First-principles data

Compound, Space group, Method, Remark, Result, measured
Cs2MgTe2, P-4m2, the RPA on formation and cohesion (on r2SCAN's orbitals), -, energy of formation from the elements within the RPA -1.17 eV per atom, -
Li2Sc3AsS4, "R-3m, no. 166", the RPA on formation and cohesion (on r2SCAN's orbitals), from grey As, energy of formation from the elements within the RPA -1.90 eV per atom, -
palmierite-type barium phosphate, -, the RPA on formation and cohesion (on r2SCAN's orbitals), -, energy of formation from the elements within the RPA -3.16 eV per atom; RPA cohesive energy 5.60 eV per atom, "formation enthalpy = -998 kcal/mol, or -3.329 eV/atom (298 K)"
CuBe2GaSe4, "I-4, no. 82", the RPA on formation and cohesion (on r2SCAN's orbitals), -, energy of formation from the elements within the RPA -0.82 eV per atom; RPA cohesive energy 3.55 eV per atom, -
ScPdGe, "P-62m, no. 189", the RPA on formation and cohesion (on r2SCAN's orbitals), -, energy of formation from the elements within the RPA -0.96 eV per atom; RPA cohesive energy 4.75 eV per atom, -
CaBe4CN2, "R-3m, no. 166", the RPA on formation and cohesion (on r2SCAN's orbitals), -, energy of formation from the elements within the RPA -0.85 eV per atom; RPA cohesive energy 4.72 eV per atom, -
anti-K2NiF4-type Ba4As2O, -, the RPA on formation and cohesion (on r2SCAN's orbitals), -, energy of formation from the elements within the RPA -1.74 eV per atom; RPA cohesive energy 3.93 eV per atom, -
Al2Se3 (aluminum selenide), "R-3c, no. 167", the RPA on formation and cohesion (on r2SCAN's orbitals), -, energy of formation from the elements within the RPA -1.01 eV per atom; RPA cohesive energy 3.72 eV per atom, "Al2Se3 (phase not stated): formation enthalpy = -135 kcal/mol, or -1.17 eV/atom (298 K), cohesive energy = 3.93 eV per atom (heats of formation)"